We ran r2SCAN with semicore states on an O atom (bonded to 3 In and 1 Zn at 1.99 to 2.40 Å) in low-density non-crystalline InGaZnO4 (mass density 5.24 g/cm³) (defect-free, quenched sample 7) (remark: such values missed their lab check; a learned potential made the glass; the sign means little, as η is near 1) and found that its ¹⁷O quadrupolar coupling constant C_Q is 3.26 MHz.